DFT results

| formula | symmetry | method | softest optical mode frequency at q = 0 (negative if unstable) [1/cm] |
|---|---|---|---|
| InSSc3Te5 | Cm | rVV10 | 32.65 |